First-principles data

[r2SCAN+SOC] Sc4BiS2 (P21/m), Pb substituting for Bi, 1 in 4 (remark: doubtful: it includes the strain energy of another functional's geometry): substitution energy = 0.27 eV
[DFT-PBEsol] BaRu4Sb12 (barium ruthenium antimonide) (Im-3, #204), Os_Ru, 1 out of 8: substitution energy = 0.72 eV